Calculated properties

Compound; Space group; System; Theory; Remark; Result
Pt₉Fe₂Sc; P4/mmm; neutral V_{Pt} center (site 3 of 4), 24-atom cell, chemical potentials of the pure elements; DFT-r2SCAN; not the ground state; formation enthalpy 1.7 eV
ZrHf₃O; P1; neutral V_{Zr} center (13-fold site), 30 atoms per supercell; DFT-HSE06; -; mean density of states in a window of roughly ±0.4 eV centred on EF 0.473 states/eV per atom
SnZnPdIr(100) surface; I4̄m2; 12.4 Å thick film; DFT (LDA); doubtful: it includes the strain energy of another functional's geometry; surface formation energy 1.8 J/m^2
Ga₉Ir₂Y₃; C2/m; In_{Ga} center (8-fold site), site fraction 1/18; PET-MAD-S 1.6 (machine-learned potential); -; energy of substitution 0.3 eV
Ga₃Cu₁₁; Pm; -; DFT-r2SCAN; -; "a-axis length 4.463 Å; cell parameter along the b axis 4.191 Å; c-axis lattice parameter 9.273 Å"
Cd₄Mg₂Se₅Te; P3m1; Be_{Mg} center (next to 3 Se and 1 Te), site fraction 1/8; DFT-HSE06; doubtful: it includes the strain energy of another functional's geometry; energy of substitution 1.8 eV
Zr5CdPb3; P63/mcm; -; BEEF-vdW; -; calculated band-gap energy 0.0 eV
Zr2MoRh; Fm-3m; -; rev-vdW-DF2; doubtful: it includes the strain energy of another functional's geometry; formation energy -0.4 eV atom⁻¹
Ga₆In₂As₅Sb₃; P3m1; Se_{Sb} center (next to 1 Ga and 3 In), site fraction 1/9; r2SCAN+D3(BJ)-ATM; -; energy of substitution -0.8 eV
FeCa₃N₃(001) surface; Cmcm; 9.9 Å thick film; HISS; -; magnetic moment 0.4 μB per atom
NiHfP; Pnma; vanadium substitutional on Hf, site fraction 1/8; DFT-HSE06; -; mean density of states in a window of roughly ±0.4 eV centred on EF 0.331 states/eV per atom
Ni₄CaO₈; R3̄m; P_{O} center (site 2 of 2), 12.5% P doping; DFT-PBEsol; doubtful: the cells may differ in a second way, such as a distortion that only some of them made, so their differences needn't come from the stated change; maximum spin magnetic moment on a single atom 0.437 Bohr magnetons